{"compound": "hafnium titanium oxide Hf₇TiO₁₆", "space_group": "P1̄, #2", "system": "(011̄) surface plane, terminated by 2 O over 2 O and HfTiO₂, from the bulk band edges", "method": "r²SCAN", "valence band maximum below the vacuum level [eV]": 6.58}
{"compound": "olivine-type LiScSiO₄", "system": "(010) surface plane, terminated by a half layer of Li over O, from the bulk band edges", "method": "HSE", "valence band maximum below the vacuum level [eV]": 8.04}